{"formula": "C₉H₁₀HoN₃O₉", "sg": "P-1", "xc": "r2SCAN+rVV10", "nearest neighbours (C–C) [Å]": 1.38, "nearest neighbours (Ho–O) [Å]": 2.22}
{"formula": "C13H10BrClN2PdS", "sg": "P-1", "xc": "r2SCAN+rVV10", "nearest neighbours (H–C) [Å]": 1.08, "nearest neighbours (N–N) [Å]": 1.28, "nearest neighbours (N–C) [Å]": 1.37, "nearest neighbours (C–C) [Å]": 1.38, "nearest neighbours (C–Cl) [Å]": 1.73, "nearest neighbours (C–S) [Å]": 1.78}
{"formula": "Rb₃PuO₄", "sg": "P2/c", "xc": "r2SCAN+U", "nearest neighbours (Pu–O) [Å]": 2.06, "nearest neighbours (Rb–O) [Å]": 2.69}
{"formula": "Zr₄O", "sg": "Pm-3m", "xc": "r²SCAN", "nearest neighbours (Zr–O) [Å]": 2.27, "nearest neighbours (Zr–Zr) [Å]": 3.22}
{"formula": "CrRuAs₂", "sg": "Pmn2₁", "xc": "r²SCAN", "nearest neighbours (Cr–As) [Å]": 2.45, "nearest neighbours (Ru–As) [Å]": 2.47}
{"formula": "Ti₃Ni₂RhGa₃", "sg": "P-62m", "xc": "r²SCAN", "nearest neighbours (Ni–Ga) [Å]": 2.48, "nearest neighbours (Rh–Ga) [Å]": 2.56, "nearest neighbours (Ti–Ni) [Å]": 2.65}
{"formula": "Cs₂PdAuBr₆", "sg": "I4/mmm", "xc": "r2SCAN+rVV10", "nearest neighbours (Pd–Br) [Å]": 2.50, "nearest neighbours (Au–Br) [Å]": 2.61, "nearest neighbours (Cs–Br) [Å]": 3.72}
{"formula": "LaY9Sc2", "sg": "P4/mmm", "xc": "r²SCAN", "nearest neighbours (Y–Sc) [Å]": 3.51, "nearest neighbours (Y–Y) [Å]": 3.52, "nearest neighbours (La–Y) [Å]": 3.58}
{"formula": "Ce₃Pd₂₀Ge₆", "sg": "Fm-3m", "xc": "r²SCAN", "nearest neighbours (Pd–Ge) [Å]": 2.47, "nearest neighbours (Ce–Pd) [Å]": 2.88}
{"formula": "Zr₄NbC₄", "sg": "I4/m", "xc": "r²SCAN", "nearest neighbours (Zr–C) [Å]": 2.22, "nearest neighbours (Nb–C) [Å]": 2.25}
{"formula": "Nb₂Mo₄Al₃C₃", "sg": "C2/c", "xc": "r²SCAN", "nearest neighbours (Mo–C) [Å]": 2.10, "nearest neighbours (Nb–C) [Å]": 2.18, "nearest neighbours (Mo–Al) [Å]": 2.76}
{"formula": "CaMg₃Ga₂", "sg": "Immm", "xc": "r²SCAN", "nearest neighbours (Ga–Ga) [Å]": 2.48, "nearest neighbours (Mg–Ga) [Å]": 2.73, "nearest neighbours (Ca–Ga) [Å]": 3.16}
{"formula": "La2OS2", "sg": "Ibam", "xc": "r²SCAN", "nearest neighbours (La–O) [Å]": 2.38, "nearest neighbours (La–S) [Å]": 2.91}
{"formula": "Ba₂Ag₃Te₄", "sg": "Cmce", "xc": "r2SCAN+rVV10", "nearest neighbours (Ag–Te) [Å]": 2.82, "nearest neighbours (Ba–Te) [Å]": 3.43}
{"formula": "Cs₂TlCu₂Cl₆", "sg": "C2/m", "xc": "r2SCAN+rVV10", "nearest neighbours (Cu–Cl) [Å]": 2.19, "nearest neighbours (Tl–Cl) [Å]": 3.06, "nearest neighbours (Cs–Cl) [Å]": 3.46}
{"formula": "ordered RuAs₁.₅P₀.₅", "sg": "Pm", "xc": "r²SCAN", "nearest neighbours (Ru–P) [Å]": 2.36, "nearest neighbours (As–P) [Å]": 2.42, "nearest neighbours (Ru–As) [Å]": 2.43, "nearest neighbours (As–As) [Å]": 2.44}
{"formula": "LaNi₄Sn", "sg": "Cmmm", "xc": "r²SCAN", "nearest neighbours (Ni–Ni) [Å]": 2.50, "nearest neighbours (Ni–Sn) [Å]": 2.57, "nearest neighbours (La–Ni) [Å]": 2.77}
{"formula": "Tl₃Mn₂SbSe₆", "sg": "C2/m", "xc": "r2SCAN+rVV10", "nearest neighbours (Mn–Se) [Å]": 2.65, "nearest neighbours (Sb–Se) [Å]": 2.81, "nearest neighbours (Tl–Se) [Å]": 3.09}
{"formula": "LaFeCoC₂", "sg": "I-4m2", "xc": "r²SCAN", "nearest neighbours (Co–C) [Å]": 1.93, "nearest neighbours (Fe–C) [Å]": 1.93, "nearest neighbours (La–C) [Å]": 2.96}
{"formula": "CoAl₂O₄", "sg": "P3m1", "xc": "r2SCAN+U", "nearest neighbours (Al–O) [Å]": 1.81, "nearest neighbours (Co–O) [Å]": 1.93}
{"formula": "Eu3Rh4Pb13", "sg": "Pm-3n", "xc": "r²SCAN", "nearest neighbours (Rh–Pb) [Å]": 2.76, "nearest neighbours (Pb–Pb) [Å]": 3.15, "nearest neighbours (Eu–Pb) [Å]": 3.53}
{"formula": "CuIn5Se8", "sg": "C2", "xc": "r2SCAN+rVV10", "nearest neighbours (Cu–Se) [Å]": 2.42, "nearest neighbours (In–Se) [Å]": 2.57}
{"formula": "MnGeF6", "sg": "R-3", "xc": "r2SCAN+U", "nearest neighbours (Ge–F) [Å]": 1.80, "nearest neighbours (Mn–F) [Å]": 2.12}
{"formula": "La₂Au₆Ge₃", "sg": "P-62m", "xc": "r²SCAN", "nearest neighbours (Au–Ge) [Å]": 2.51, "nearest neighbours (La–Au) [Å]": 3.20}